Computed values

The (10-10) surface of Au5Cu intermetallic [P-62m, no. 189] (d_slab = 8.5 Å) was studied in HSEsol, where its theoretical E_gap equals 0.0 eV.
The (110) surface of CoPtCu2 intermetallic [P4mm, no. 99] (d_slab = 3.8 Å) was studied in r2SCAN (remark: doubtful), where its spin polarization near EF equals -45.93 %.
Within vdW-DF-cx, a neutral vacant lanthanum site (site 1 of 2) in NaLa2TaO6 (sodium lanthanum tantalum oxide) [R3, no. 146] (supercell of 30 atoms) (remark: doubtful: the cell, or its vacuum, may be too small for this result) is found to have a largest atomic spin magnetic moment of 0.946 μ_B.
Within PBEsol, Sc3Ru2Ir intermetallic [P4/mmm, no. 123] is found to have an E_form of -0.7 eV atom⁻¹.
A (110) thin film of MoRu3Si2 (molybdenum ruthenium silicide) (about 8 Å thick, orientation given in the ordered crystal's axes, with cobalt in place of the outermost ruthenium) was studied in PBEsol, where its workfunction equals 4.8 eV.
The (010) surface of In3GaP3Sb [Amm2] (12.5 Å film) was studied in HISS, where its EA equals 4.0 eV.
Within vdW-DF-cx, RuPd3Si3Ge [Pm, no. 6] is found to have an atomic volume of 15 A^3/atom.
A sheet of Hf2Zr2TiSe10 [Cm] (2 layers) was studied in r2SCAN, where its ionisation energy equals 5.7 eV.
Cd4FeOTe2Se2 [C2] was studied in SCAN+rVV10, where its total magnetic moment per atom equals 0.4 Bohr magnetons per atom.
Within r2SCAN, a neutral vacant niobium site in VTa2NbC4 (vanadium tantalum niobium carbide) [R3m, no. 160] (32-atom host supercell, chemical potentials taken from the elemental phases) is found to have a ΔEf of 4.4 eV.
The (100) surface of ZrMn2B2 [I4/mmm] (8.4 Å film) was studied in PBEsol+DMFT, where its largest screened d-shell local moment in the paramagnetic phase equals 3.381 μ_B and its max. instantaneous d moment equals 3.566 μ_B.
Within r2SCAN, a neutral S vacancy (next to 2 Co) in CsYbCoS3 [Cmcm] (36-atom cell) (remark: 4f moments left out) is found to have a N(E) within ~0.4 eV of EF of 0.393 states/eV per atom, a spin polarization near EF of 8.57 %, a total magnetic moment per cell of 14.13 μ_B and a largest atomic spin magnetic moment of 2.129 μ_B.